DFT results

PET-OMAD-S (machine-learned potential) run on Y2Sn3Si (C222_1) (remark: doubtful: the cell and its end members may not have kept one structure) finished: energy relative to the composition-weighted average of YSi2 and YSn2 in their I41/amd forms = 50.11 meV per atom
SG4 run on YSnSi (Fdd2) (remark: doubtful: it includes the strain energy of another functional's geometry) finished: energy relative to the composition-weighted average of YSi2 and YSn2 in their I41/amd forms = 80.91 meV per atom
PET-OMAD-S (machine-learned potential) run on Y4Sn3Si5 (C2) (remark: doubtful: the cell and its end members may not have kept one structure) finished: energy relative to the composition-weighted average of YSi2 and YSn2 in their I41/amd forms = 68.39 meV per atom